Calculated properties

HfNbSiN in #160 by DFT-PBEsol (remark: without LO-TO splitting) -> highest zone-center phonon 556 cm⁻¹
Zr6ZnP2 in #189 by DFT-r2SCAN -> density 6.468 g/cm³, mean distance to the nearest neighbour 2.755 Å, lattice constant a 7.310 Å, lattice constant c 3.743 Å, mean distance from the Zn site to its 6 nearest neighbours 2.657 Å